Calculated properties

[DFT-PBEsol] tetragonal Fe2BiScO6 [P4/mmm]: computed band gap = 0.00 eV
[DFT-r2SCAN] In3AlGaN2As3 [Cm] (remark: doubtful: it includes the strain energy of another functional's geometry): formation energy = -0.29 eV per atom
[DFT-PBEsol] Ge3SSeTe [Imm2]: volume = 22.5 Å³ per atom
[DFT-r2SCAN] rhombohedral GeSi13 [R3]: hole mass (harmonic mean over directions) = 0.213 m_e, shear modulus (Hill average) = 67.93 GPa, Young's modulus (Hill average) = 164.7 GPa, elastic constant C11 = 193.5 GPa, elastic constant C12 = 50.94 GPa
[DFT-r2SCAN] monoclinic WP2, +1.5% shear strain between [010] and [001]: density of states within about 0.2 eV of the Fermi level = 0.267 states/eV per atom, energy relative to the unstrained cell = 0.855 meV/atom, shear stress = 1.242 GPa
[vdW-DF-cx] tetragonal Zr2CaSr2O7 [I4mm]: electron effective mass = 0.52 electron masses
[r2SCAN+D3(BJ)] monoclinic AlB4N3As2 [Cm]: hole mass (harmonic mean over directions) = 0.478 m_e
[DFT (LDA)] monoclinic AlGaIn2Se6 [Cm]: volume = 23.7 Å³ per atom
[DFT-r2SCAN] monoclinic Cr2As2O7 [C2/m]: magnetic moment = 0.00 μB per atom
[DFT-PBEsol] monoclinic SnSSe [Cm]: density = 5.131 g/cm³, mean distance to the nearest neighbour = 2.621 Å, lattice constant a = 12.85 Å, lattice constant b = 7.491 Å, lattice constant c = 7.483 Å, β of the conventional cell = 124.3 °
[GW (G0W0 from PBEsol)] orthorhombic ordered Si0.5Ge0.5 [Pmma]: computed band gap = 0.81 eV; vs measured: Si0.5Ge0.5 (alloy, amorphous): optical gap = 1.43 eV (film, hydrogenated a-Si,Ge:H, about 50 at.% Ge, magnetron sputtered, Tauc plot)
[PBE+D3(BJ)] trigonal ordered WSe1.25Te0.75 [P3m1], +1.5% biaxial strain in the (0001) plane, other dimensions held: energy relative to the unstrained cell = 5.886 meV/atom, mean in-plane stress, positive in tension = 2.884 GPa